Computed values

Q: What does hybrid DFT (HSE06) give for the calcium platinum telluride CaPtTe [I4₁md]?
A: The ΔE_f is -1.1 eV/atom.

Q: What does hybrid DFT (HSE06) give for TiHfTaGe6 [P2]?
A: The ΔE_f is -0.4 eV/atom.

Q: What does DFT (PBEsol) give for the titanium tantalum molybdenum oxide TiTaMo₂O₆ [R3]?
A: The theoretical bandgap is 0.0 eV.

Q: What does DFT (PBEsol) give for Rb₂LiBi intermetallic [Cmcm] ((001) biaxial strain, ε = +2%)?
A: The lowest zone-center optical phonon frequency (negative if imaginary) is 40.63 cm^-1.

Task: estimate the BEEF-vdW result for YRh3Al2 [P6/mmm] (remark: without LO-TO splitting).
Answer: highest-frequency Γ mode without LO–TO splitting 406 cm^-1

Q: What does PBEsol+DMFT give for NbAu2 [Immm]?
A: The maximum long-time d-shell magnetic moment in the paramagnetic phase is 0.172 μB, the maximum equal-time d-shell moment is 1.777 μB and the quasi-particle mass in units of the bare band mass is 1.140.

Task: estimate the DFT (PBEsol) result for Li6AsO5I [F-43m].
Answer: theoretical bandgap 3.6 eV

Task: estimate the DFT (PBEsol) result for LaPtSbO₆ [P312] ((0001) biaxial strain, ε = +0.8%).
Answer: strain energy 1.336 meV/atom and average in-plane stress (tensile positive) 1.933 GPa